DFT results

Within PBEsol, a neutral Al-on-P antisite in Al4PAs3 [Pmm2] (under -2.4% of biaxial strain in the (001) plane, 32-atom cell, from the pure elements) is found to have an E_form of 4.2 eV.
A (010) slab of FeB (around 7 angstroms thick, outermost iron swapped out for manganese) was studied in WC, where its net magnetic moment μ equals 0.8 μB per atom.
Within MEAM (force field), the bcc Nb(110) surface (t_film = 4.6 Å) is found to have a surface formation energy of 2.2 J/m2. When Nb (Im-3m) is measured, the mean surface energy is 2.1 J/m² (high temperature, printed temperature unit doubtful).
Within MACE-MPA-0 (machine-learned potential), the Ga_Cd defect (site 2 of 4) in Mg2Cd4Se3Te3 [No. 156] (1-in-12 replacement) is found to have a ΔE_sub of 0.8 eV.